AlMe2(OiPr) adsorbed on Si(111), with one CH3 on each top Si atom, coverage 0.87 per nm², intact by r2SCAN+rVV10 → minimum non-bonding separation of adsorbate Al from surface C 3.01 Å